Compound & Symmetry & Case & Theory & Remark & Result & observed \\
\hline
MgZnZrO$_{4}$ & Imma & - & r²SCAN & without LO-TO splitting & top zone-centre optical mode 672 1/cm & - \\
orthorhombic Li$_{3}$FeF$_{6}$ & - & - & r2SCAN+U & - & isochoric specific heat capacity (298 K) 1.07 J g⁻¹ K⁻¹ & - \\
CrN$_{2}$ & P$\bar{6}$m2 & - & r²SCAN & - & maximum phonon frequency 1157 1/cm; average phonon frequency ⟨ω⟩ 605 1/cm; Θ$_{D}$ from the first moment of the phonon DOS 1161 K; maximum phonon gap 219 1/cm; ZPE 112.6 meV/atom; isochoric specific heat capacity (298 K) 0.500 J g⁻¹ K⁻¹ & - \\
La$_{2}$Se$_{2}$S & Cmc2$_{1}$ & - & r2SCAN and r2SCAN+rVV10 & - & largest linear electro-optic coefficient 3.39 pm/V; largest product of the cubed refractive index and the Pockels coefficient 65.2 pm/V; highest n³r normalized by the relative permittivity in the field direction 3.71 pm/V & - \\
InGaTe$_{3}$ & Cc & - & r2SCAN + spin-orbit coupling & The undoped crystal's own electrons and holes change the coefficient by 10 μV/K or more up to 10¹⁸ per cm³ at 900 K, and the second set's often at heavier doping and lower temperature too. Those values hang on the gap, and on giving electrons and holes the same relaxation time. r2SCAN usually makes a gap too narrow. HSE06 gives these bands a gap of 1.18 eV & Seebeck coefficient α at 600 K without doping -95 μV K⁻¹; Seebeck coefficient α at 900 K without doping -127 μV K⁻¹ & - \\
triclinic Ca$_{5}$(AsO$_{4}$)$_{3}$F apatite & - & - & r²SCAN & without LO-TO splitting & top zone-centre optical mode 900 1/cm & - \\
UOBr$_{3}$ & P4$_{2}$/mnm & - & r2SCAN+rVV10 & - & hull distance 6 meV/atom; cohesive energy of the solid 4.68 eV atom⁻¹; theoretical density 5.52 g/cc; E$_{form}$ (SOC) -2.048 eV atom⁻¹ & UOBr3 (phase not stated): formation enthalpy = -954 kJ/mol (298.15 K, solution experiments) \\
MgInGaSe4 & I-4 & at 600 K & r2SCAN+rVV10 & - & median mean free path of heat-carrying phonons 37 nm; median speed of heat-carrying phonons 2.0 km s⁻¹; median phonon scattering time for heat-carrying modes 17 ps & - \\
PdSb$_{2}$F$_{12}$ & P$\bar{1}$ & - & r2SCAN+rVV10 & without LO-TO splitting & top zone-centre optical mode 700 1/cm & - \\
HgIn & R-3m & - & r²SCAN & - & percent change in lattice parameter a per 1% change in volume 0.51; percent expansion of the c axis for 1% volume expansion -0.03 & - \\
GePS & Pnna & at 600 kelvin & r2SCAN+rVV10 & - & median mean free path of heat-carrying phonons 30 nm; median speed of heat-carrying phonons 2.6 km s⁻¹; median phonon scattering time for heat-carrying modes 11 ps & - \\
YMgAl & P$\bar{6}$2m & - & HSE06 + spin-orbit coupling & - & intrinsic a-axis thermopower at room temperature -3 μV K⁻¹; intrinsic a-axis thermopower at 600 K -8 μV K⁻¹; intrinsic a-axis thermopower at 900 K -14 μV K⁻¹; intrinsic c-axis thermopower at room temperature -16 μV K⁻¹; intrinsic c-axis thermopower at 600 K -26 μV K⁻¹; intrinsic c-axis thermopower at 900 K -28 μV K⁻¹ & - \\
Mg$_{2}$GaVN$_{4}$ & Pmn2$_{1}$ & - & r²SCAN & - & average volume per atom 12 Å³ per atom & - \\
BaSr$_{2}$Te$_{3}$ & P$\bar{3}$m1 & - & HSE06 & - & electronic part of the relative permittivity (ε$_{el}$) 5.32; refractive index 2.31; birefringence magnitude 0.004; optical reflectivity at photon energies below E$_{g}$ 0.156; α$_{el}$ 33.0 Å³ per formula unit & - \\
quadruple perovskite Fe$_{4}$Cu$_{3}$SmO$_{12}$ & - & - & r2SCAN+U & - & average vibrational frequency of the samarium atoms 116 1/cm; average vibrational frequency of the copper atoms 270 1/cm; average vibrational frequency of the iron atoms 251 1/cm; average vibrational frequency of the oxygen atoms 444 1/cm & - \\
AgCuCdSiS$_{4}$ & I$\bar{4}$ & - & r²SCAN & - & pressure derivative of the highest mode frequency 7.6 cm-1/GPa; γ$_{i}$ of the highest-frequency mode 1.11; min. Grüneisen γ (modes ≥ 50 cm-1) 0.3; volumetric elastic modulus 73 GPa & - \\
K2B12H12 & Fm-3 & electrons & HSE06 + spin-orbit coupling & - & Seebeck coefficient α for a doping density of 1e+18/cm³ at 600 K -514 μV K⁻¹; Seebeck coefficient α for a doping density of 1e+19/cm³ at 600 K -318 μV K⁻¹; Seebeck coefficient α for a doping density of 1e+20/cm³ at 600 K -139 μV K⁻¹ & - \\
AgCrTiS4 & I212121 & - & r²SCAN & - & net spin moment 0.0 μ_B/atom & - \\
Ca3TeS2 & P-3m1 & electrons & HSE06 + spin-orbit coupling & - & Seebeck coefficient α for a doping density of 1e+18/cm³ at room temperature -492 μV K⁻¹; Seebeck coefficient α for a doping density of 1e+19/cm³ at room temperature -296 μV K⁻¹; Seebeck coefficient α for a doping density of 1e+20/cm³ at room temperature -121 μV K⁻¹; Seebeck coefficient α for a doping density of 1e+21/cm³ at room temperature -31 μV K⁻¹ & - \\
YWN$_{3}$ & P2$_{1}$/m & electrons & r2SCAN + spin-orbit coupling & - & Seebeck coefficient α for a doping density of 1e+18/cm³ at 600 K -539 μV K⁻¹; Seebeck coefficient α for a doping density of 1e+19/cm³ at 600 K -342 μV K⁻¹; Seebeck coefficient α for a doping density of 1e+20/cm³ at 600 K -160 μV K⁻¹; Seebeck coefficient α for a doping density of 1e+21/cm³ at 600 K -42 μV K⁻¹ & - \\
MgTiRh$_{4}$Zn$_{2}$ & P4/mmm & - & r²SCAN & - & per-axis rms displacement of Mg atoms from equilibrium at 0 K 0.051 angstrom; per-axis rms displacement of Ti atoms from equilibrium at 0 K 0.043 angstrom; per-axis rms displacement of Rh atoms from equilibrium at 0 K 0.035 angstrom; per-axis rms displacement of Zn atoms from equilibrium at 0 K 0.040 angstrom & - \\
Sr$_{2}$BiRuO$_{6}$ & P2$_{1}$/c & at 300 kelvin & r²SCAN & - & 50% thermal conductivity accumulation frequency at 100 nm grain size 75 1/cm; 90% thermal conductivity accumulation frequency at 100 nm grain size 413 1/cm & - \\
Fr$_{2}$SrV$_{4}$O$_{12}$ & P4/mmm & - & r2SCAN+U & - & hull distance 0.0 meV/atom; theoretical density 4.31 g/cc; E$_{form}$ (SOC) -2.555 eV atom⁻¹ & - \\
1T-TiS$_{2}$ & - & - & r2SCAN+rVV10 & In frozen waves, with the same functional and other k-points, the mode nearest to the one at 121 cm⁻¹ lies at 139, so that frequency is doubtful & percent change in lattice parameter a per 1% change in volume 0.13; percent expansion of the c axis for 1% volume expansion 0.74 & - \\
K3VO2(SO4)2 & P21 & electrons & r2SCAN + spin-orbit coupling & The electrons are so heavy that they may hop rather than move in bands, which the calculation assumes & Seebeck coefficient α for a doping density of 1e+18/cm³ at 900 K -882 μV K⁻¹; Seebeck coefficient α for a doping density of 1e+19/cm³ at 900 K -684 μV K⁻¹; Seebeck coefficient α for a doping density of 1e+20/cm³ at 900 K -485 μV K⁻¹; Seebeck coefficient α for a doping density of 1e+21/cm³ at 900 K -286 μV K⁻¹ & - \\
FeIn2TeSe3 & P1 & at 300 K & r2SCAN+rVV10 & - & lattice thermal conductivity κ$_{L}$ in the a direction 2.9 W/(m K); κ$_{L}$,b 3.0 W/(m K); lattice thermal conductivity κ$_{l}$ in the c direction 3.8 W/(m K) & - \\
MnCr2O4 & Fd-3m & - & r2SCAN+U & - & average self-force constant of Mn 171 N/m; average self-force constant of Cr 377 N/m; average self-force constant of O 232 N/m & - \\
ordered Cd$_{0.5}$Zn$_{0.5}$SnSb$_{2}$ & I$\bar{4}$ & - & r2SCAN+rVV10 & without LO-TO splitting & top zone-centre optical mode 193 1/cm & - \\
Na$_{4}$TeO$_{5}$ & P$\bar{1}$ & - & r²SCAN & - & position of the strongest infrared absorption band 614 1/cm; infrared intensity I$_{IR}$ of the strongest IR-active phonon 501 km/mol; combined IR intensity of all vibrational modes 3834 km/mol; highest polar LO phonon frequency 706 1/cm & - \\
RbI$_{3}$ & Pnma & at 300 kelvin & r2SCAN+rVV10 & - & cubic anharmonicity of the forces at classical thermal amplitudes as a percentage of the harmonic term 28; percent of heat-carrying phonon scattering due to four-phonon processes 14; percentage of κ$_{lat}$ carried by phonon coherences 33 & - \\
MgO & P6$_{3}$mc & at 600 kelvin & r²SCAN & - & lattice thermal conductivity κ$_{L}$ in the a direction 42 W/(m K); κ$_{L}$,b 42 W/(m K); lattice thermal conductivity κ$_{l}$ in the c direction 35 W/(m K) & - \\
Mg$_{3}$Nb$_{2}$O$_{8}$ & C2/m & - & r²SCAN & - & average ion-clamped dielectric constant 3.50; average static dielectric constant 8.4; average polar phonon energy 82 meV; ⟨ħω_ph⟩ 49 meV & - \\